Simulation summary

DFT (PBEsol) gives monoclinic ClHTi4 (P2/m, No. 10) (remark: doubtful: it includes the strain energy of another functional's geometry) a formation energy from the elements of -0.4 eV per atom.